| Formula | System | Functional | Mean density of states in a window of roughly ±0.2 eV centred on EF [states/eV per atom] |
|---|---|---|---|
| Nb2Pt | (101) film, about 12 Å thick, with Ta for the outermost Nb | DFT-PBEsol | 1.085 |